First-principles data

- ordered Hf0.5Ti0.5Ga (space group P4/mmm): DFT-r2SCAN electrical resistivity at 300 K 16.5 micro-ohm cm
- tetragonal Cu$_4$Bi (space group I4/m): DFT-PBEsol min. optical phonon freq. at Γ (imag. as negative) 88.74 cm⁻¹
- rhombohedral HfSeH$_2$ (space group R3m): DFT-PBEsol single-crystal elastic constant C44 57.68 GPa, Poisson's ratio (Voigt–Reuss–Hill average) 0.228, longitudinal sound velocity v$_l$ (polycrystalline) 4.879 km s⁻¹, speed of sound (shear waves, polycrystal) 2.897 km s⁻¹, Debye temperature from elastic constants 422.3 K
- CrB-type zirconium monosilicide: PET-OMat-S (machine-learned potential) min. optical phonon freq. at Γ (imag. as negative) 152.0 cm⁻¹
- CsCl-type ruthenium monosilicide: DFT-HSE06 (remark: without LO-TO splitting) highest-frequency Γ mode without LO–TO splitting 229 cm⁻¹
- monoclinic PbMgSnHgTe$_4$ (space group P2/m): DFT-r2SCAN density 7.202 g/cm3, mean nearest-neighbor separation 3.073 Å, lattice constant a 7.649 Å, lattice parameter b 4.418 Å, lattice constant c 7.680 Å, interaxial angle β in the conventional cell 109.5 deg
- tetragonal CuHg$_2$GaSe$_4$ (space group I$\bar{4}$): PET-OMat-S (machine-learned potential) single-crystal elastic constant C44 27.62 GPa, Poisson's ratio (Voigt–Reuss–Hill average) 0.329, longitudinal sound velocity v$_l$ (polycrystalline) 3.368 km s⁻¹, speed of sound (shear waves, polycrystal) 1.702 km s⁻¹, Debye temperature from elastic constants 190.8 K
- Ba3La (space group P4/mmm): PET-MAD-S 1.6 (machine-learned potential) min. optical phonon freq. at Γ (imag. as negative) 48.29 cm⁻¹